First-principles data

Formula  Symmetry  Case  measured  Theory  Result
InB2P2Sb  No. 156  -  -  RPA@r²SCAN  E_form 0.15 eV atom⁻¹
Cd5S3Te2  No. 119  -2.25% uniaxial deformation along [001], cell otherwise fixed  CdS0.6Te0.4 (alloy): optical gap 1.54 eV (film, direct allowed transition, Tauc plot)  revPBE0  calculated band gap Eg 2.18 eV